Calculated properties

At the r2SCAN level, Sc-site W at the Σ11 (113) symmetric grain boundary ([1-10] tilt axis) of L12-type Al3Sc (Sc substitutional site, 2.6 Å off the boundary plane, 1 solute/1.11 nm²) (remark: not checked against measurements) shows an E_seg relative to a substitutional site in bulk Al3Sc (negative if bound) of -0.40 eV.
According to RPBE, substitutional Cu on the Sc site at the Al3Sc(111)/Ti(0001) coincidence interface (1 solute per 0.87 nm², 1:4 surface unit cell match, twist angle 0°, Ti strain -1.6% and -1.6%) (remark: not checked against measurements; an idealized interface, with no sites tried inside the Ti) has an E_seg,min (from a substitutional site in bulk Al3Sc, negative if bound) of -1.03 eV.
At the r2SCAN level, Ti substituting for Sc at the coincidence interface of Al3Sc(111) with N-terminated TiN(111) (substitution at the most compressed Sc site, coverage one solute per 0.87 nm², 1 and 4 surface cells matched, relative rotation 0°, TiN strained -3.4% and -3.4%) (remark: not checked against measurements; an idealized interface, with no sites tried inside the TiN) shows an E_seg relative to a substitutional site in bulk Al3Sc (negative if bound) of -0.02 eV.
According to rev-vdW-DF2, substitutional Ni on the Al sublattice at the Al3Sc(111)/bilayer graphene coincidence interface (one solute per 0.87 nm² of interface, 3:16 surface-cell match, rotation angle 30°, graphene under 1.8% and 1.8% in-plane strain) (remark: not checked against measurements; an idealized interface, with no sites tried inside the graphene) has an E_seg,min (from a substitutional site in bulk Al3Sc, negative if bound) of 0.56 eV.